Computed values

LAK on r2SCAN geometries run on In-Ga-Zn oxide (amorphous, 1:4:1 metal atomic ratio), In atom (neighbours O at 2.13, 2.16, 2.20, 2.21, 2.21 and 2.25 Å; nearest metal Zn at 3.03 Å; 6.15 Å from the defect) at an O vacancy holding one H (charge 0; as H on metal; the missing O was bonded to 1 In and 2 Ga; nearest metals Ga at 1.7 Å, Ga at 2.1 Å, In at 3.0 Å, Ga at 3.2 Å and Ga at 3.3 Å) (remark: not checked against measurements; a learned potential made the glass; it may ionize in a larger cell; the isotropic part lacks core polarization; this form is never the stable one in HSE06) finished: isotropic ¹¹⁵In hyperfine coupling = 101 MHz, principal ¹¹⁵In hyperfine value (smallest in size) = 99.0 MHz, principal ¹¹⁵In hyperfine value (middle in size) = 99.0 MHz, principal ¹¹⁵In hyperfine value (largest in size) = 103 MHz
LAK on r2SCAN geometries run on amorphous InGaZnO4 with a low mass density of 4.75 g cm⁻³, In atom (neighbours O at 2.09, 2.19, 2.21, 2.32, 2.34 and 2.37 Å; nearest metal Ga at 3.02 Å; 4.75 Å from the defect) at an O vacancy holding one H (charge 0; as H on metal; the missing O was bonded to 2 In, 1 Ga and 1 Zn; nearest metals In at 1.9 Å, In at 2.5 Å, Zn at 2.6 Å, Ga at 2.9 Å and Zn at 3.4 Å) (remark: not checked against measurements; a learned potential made the glass; it may ionize in a larger cell; the isotropic part lacks core polarization; this form is never the stable one in HSE06) finished: isotropic ¹¹⁵In hyperfine coupling = 164 MHz, principal ¹¹⁵In hyperfine value (smallest in size) = 163 MHz, principal ¹¹⁵In hyperfine value (middle in size) = 164 MHz, principal ¹¹⁵In hyperfine value (largest in size) = 166 MHz
HSE06 on r2SCAN geometries run on In-Ga-Zn oxide (amorphous, 2:1:2 metal atomic ratio), In atom (neighbours O at 2.09, 2.13, 2.14, 2.21, 2.22 and 2.51 Å; nearest metal Zn at 2.89 Å; 5.32 Å from the defect) at an O vacancy holding one H (charge 0; as H on metal; the missing O was bonded to 2 In and 1 Ga; nearest metals Ga at 1.6 Å, In at 1.7 Å, Ga at 3.3 Å, In at 3.4 Å and Zn at 3.5 Å) (remark: not checked against measurements; a learned potential made the glass; it may ionize in a larger cell; this method's Ga and In couplings were 30 to 70% too small in two measured radicals; the isotropic part lacks core polarization; this form is never the stable one in HSE06) finished: isotropic ¹¹⁵In hyperfine coupling = 85.0 MHz, principal ¹¹⁵In hyperfine value (smallest in size) = 84.0 MHz, principal ¹¹⁵In hyperfine value (middle in size) = 84.0 MHz, principal ¹¹⁵In hyperfine value (largest in size) = 88.0 MHz